First-principles data

Task: estimate the an optimally tuned hybrid with spin-orbit coupling result for AlRb2H2F3 (Cmmm).
Answer: calculated energy band gap 8.58 eV

Q: What does r2SCAN give for Mo4FeB3 (I4/mcm)?
A: The density is 8.80 g/cc, the E_hull (compound itself excluded from the hull) is 24 meV per atom, the cohesive energy per atom is 6.11 eV per atom and the N(E_F) is 0.47 per eV per atom.